According to HSE06 on r2SCAN geometries, a Zn atom (neighbours O at 1.93, 1.96, 1.99 and 2.11 Å; H at 1.72 Å; nearest metal Ga at 2.67 Å; 1.72 Å from the defect) at interstitial H (charge 0; as H on metal; nearest metals Zn at 1.7 Å, Zn at 1.7 Å, Ga at 3.0 Å, Zn at 3.3 Å and In at 3.4 Å) in amorphous InGaZnO4 of low density (5.53 g/cm³) (remark: a learned potential made the glass; the structure isn't a minimum in HSE06; this form is never the stable one in HSE06) has a Ns↑ − Ns↓ in the atom's PAW sphere of -0.011 electrons, an atomic p spin population (PAW sphere) of 0.004 electrons and a spin-up minus spin-down d occupation in the atom's PAW sphere of 0.071 electrons.
At the r2SCAN+rVV10 level, the etch step (*O)3Si(OH) + HCl(g) → (*O)3SiCl + H2O(g) (HCl replacing OH) on SiO₂(101) (α-cristobalite) with a surface hydroxyl density of 4.9 nm⁻² in the form of single silanols (1.63 nm² cell) shows a zero-point vibrational energy correction to the barrier from the adsorbed state of 0.08 eV, a ΔZPE of the transition state relative to the separated reactants of 0.14 eV, a zero-point vibrational energy correction to the adsorption energy before reaction of 0.06 eV and a ZPE correction to the reaction energy (separated reactants → separated products) of 0.05 eV.